Simulation summary

* Ca3Pd8Sn3 (space group #221): r2SCAN magnetic moment 0.00 μB per atom
* CsLi2FeF6 (space group I4mm): r²SCAN+U magnetic moment 0.00 μB per atom
* Cs3SrTlPb3 (space group P21/m): HSE06 computed band gap 0.31 eV
* Sr5Fe4O10 (space group #139): r²SCAN+U volume 13.9 Å³ per atom
* Y3MgH4 (space group P4/mmm): r2SCAN magnetic moment 0.00 μB per atom
* Sc5U3S8 (space group #166): r²SCAN+rVV10 volume 19.0 Å³ per atom
* LiBaP7 (space group #40): r2SCAN formation energy -0.52 eV per atom
* LiNi2Al3 (space group #164): r2SCAN magnetic moment 0.00 μB per atom
* TlCrO2 (space group #166): r2SCAN (remark: the magnetic order is undecided) largest atomic moment 2.38 μB, magnetisation 0.62 T, size of the spin polarisation at Fermi level 77 %, lead of parallel spins over the best other order 3 meV per magnetic atom
* Ga(SO4)F (space group #15): r²SCAN+rVV10 formation energy -1.92 eV per atom
* Cs2TlGdTe4 (space group #121): r²SCAN+rVV10 volume 40.1 Å³ per atom
* Sc5Ga3 (space group #140): r2SCAN density 4.33 g/cm³, energy above competing phases 18 meV/atom, cohesive energy 4.17 eV/atom, states at Fermi level 0.71 per eV per atom
* NaSb(BF4)F3 (space group #31): PBE volume 19.5 Å³ per atom
* Cs2AgSb (space group #63), start: HSE06: G₀W₀@HSE06 least direct gap by G0W0 from HSE06 2.29 eV, excess of the least direct gap over the band gap by G0W0 from HSE06 0.02 eV
* Na6CaSeS3 (space group #186): r2SCAN magnetic moment 0.00 μB per atom
* BaTm2O4 (space group #63): PBE density 8.28 g/cm³, energy above competing phases 40 meV/atom